Simulation summary

Crystal, System, Functional, Remark, Result
α-quartz SiO2(0001) with 9.7 geminal silanols per nm², "band of the O-H stretch of hydrogen-bonded OH bonded to Si (the higher in wavenumber of 2 such; one mode per cell) at the reacting site after the step O-H* + SiMe3(NMe2) → O-SiMe3* + HNMe2, 1.4 nm² cell", r2SCAN+rVV10, the product may have lower forms, average bond length for the stretching mode 0.975 Å; Cartesian interatomic force constant along the bond 43.1 eV/Å²; length of the H···O hydrogen bond 1.81 Å
Si(110) covered with hydrogen except at the reacting site, "band of the Si-H stretch of SiH bonded to Ge and two Si (one mode per cell) at the reacting site after the step Br* + H* → HBr(g) (at two bonded surface atoms (Ge-Br and Ge-H)), 1.3 nm² surface cell", PBEsol, the product may have lower forms, average bond length for the stretching mode 1.513 Å